DFT results

With MS2, we obtain for Ba3Y [Fm-3m] a formation energy from the elements of 0.22 eV per atom.
Calculations on Li2CuGaF6 [C2/m] with r²SCAN+D4 yield a formation energy from the elements of -2.63 eV per atom.
With r²SCAN+D4, we obtain for CuAlSe2 (copper aluminum diselenide) [P4_2/m] a formation energy from the elements of -0.60 eV per atom.
With PET-OMat-S (machine-learned potential), we obtain for ordered SrMgSe0.5S1.5 [Pmm2] a formation energy from the elements of -1.69 eV per atom.
With vdW-DF3-opt1, we obtain for Cd5HgS4Te2 [P3m1] a formation energy from the elements of -0.47 eV per atom.
With r2SCAN, we obtain for BaPdSnSi2 [I4mm] a formation energy from the elements of -0.50 eV per atom.
With PBEsol, we obtain for ordered Cd0.4Mg0.6S0.2Te0.8 [R3m] a formation energy from the elements of -0.67 eV per atom.
Calculations on Mo3TiC2Ge2 [P3m1] with rev-vdW-DF2 (remark: doubtful: it includes the strain energy of another functional's geometry) yield a formation energy from the elements of -0.30 eV per atom.
With PBEsol, we obtain for ordered Mg0.25Hg0.5Zn0.25Te [P-4m2] a formation energy from the elements of -0.36 eV per atom.
With PBEsol, we obtain for KInTe2 [I-4m2] a formation energy from the elements of -0.61 eV per atom.
With PBEsol, we obtain for Au2AgCoIn2 [C2] (remark: not the ground state) a formation energy from the elements of 0.08 eV per atom.
With MACE-MPA-0+D3(BJ) (machine-learned potential), we obtain for CsBaGaCl6 [P312] a formation energy from the elements of -1.97 eV per atom.
With r2SCAN, we obtain for ordered Cs0.5Rb0.5I0.25Br0.75 [Cm] a formation energy from the elements of -2.01 eV per atom.
With r2SCAN, we obtain for ThSi2-type barium digermanide a formation energy from the elements of -0.58 eV per atom.
With HSE06, we obtain for ordered Mg0.5Cd0.5S0.5Se0.5 [Pmm2] (remark: doubtful: it includes the strain energy of another functional's geometry) a formation energy from the elements of -1.11 eV per atom.
With PBEsol, we obtain for BaAu2SiSe4 [I222] a formation energy from the elements of -0.72 eV per atom.